Computed values

GaN (gallium mononitride) (space group P6_3mc), substitutional Mn on the Ga site at a pure-screw threading dislocation (b = c), Burgers vector [0001], line along [0001], lowest core structure found, one defect per 10.4 Å of line | r2SCAN meta-GGA | distance from Mn to its nearest atom (at the core, charge +1): 1.83 Å | Löwdin charge of Mn (at the core, charge +1): 1.14 e | Hirshfeld moment of Mn (at the core, charge +1): 2.90 μB | distance of its best site from the core's centre (charge +1): 1.6 Å | excess Voronoi volume of its best site in the clean core (charge +1): 7.6 %
Ir (iridium) (space group Fm-3m), substitutional Mn on the Ir site at the 1/2⟨110⟩ edge dislocation, Burgers vector 1/2⟨110⟩, line along ⟨112⟩, glide plane (111), one defect per 9.4 Å of line | GGA-PBEsol | distance from Mn to its nearest atom (in the bulk): 2.68 Å | Löwdin charge of Mn (in the bulk): 0.40 e | Hirshfeld moment of Mn (in the bulk): 2.25 μB
Rh (space group Fm-3m), Mn on Rh's site at the 1/2⟨110⟩ 60° dislocation, Burgers vector 1/2⟨110⟩, line along ⟨110⟩, glide plane (111), one defect per 8.0 Å of line | GGA-PBEsol | distance from Mn to its nearest atom (at the core): 2.51 Å | Löwdin charge of Mn (at the core): 0.48 e | Hirshfeld moment of Mn (at the core): 2.49 μB | distance of its best site from the core's centre: 3.1 Å | excess Voronoi volume of its best site in the clean core: -2.5 %
Nb (columbium) (space group Im-3m), substitutional Mn on the Nb site at the 1/2⟨111⟩ edge dislocation, Burgers vector 1/2⟨111⟩, line along ⟨112⟩, glide plane (110), one defect per 8.0 Å of line | GGA-PBEsol | distance from Mn to its nearest atom (at the core): 2.38 Å | Löwdin charge of Mn (at the core): 0.33 e | distance of its best site from the core's centre: 2.1 Å | excess Voronoi volume of its best site in the clean core: -3.1 %
W (wolfram) (space group Im-3m), Mn solute substituting for W at the screw dislocation with Burgers vector 1/2⟨111⟩, Burgers vector 1/2⟨111⟩, line along ⟨111⟩, one defect per 8.2 Å of line | GGA-PBEsol | distance from Mn to its nearest atom (in the bulk): 2.71 Å | Löwdin charge of Mn (in the bulk): 0.44 e | Hirshfeld moment of Mn (in the bulk): 1.80 μB
added Mn atom in a-SiO2, charge +1, mean over cells' lowest sites | r2SCAN meta-GGA (remark: this method missed its lab check; a learned potential made the glass) | distance from Mn to its nearest atom: 2.24 Å
Ta (elemental tantalum) (space group Im-3m), Mn solute substituting for Ta at the screw dislocation with Burgers vector 1/2⟨111⟩, Burgers vector 1/2⟨111⟩, line along ⟨111⟩, one defect per 8.5 Å of line | GGA-PBEsol | distance from Mn to its nearest atom (at the core): 2.64 Å | Löwdin charge of Mn (at the core): 0.35 e | distance of its best site from the core's centre: 5.8 Å | excess Voronoi volume of its best site in the clean core: -0.3 %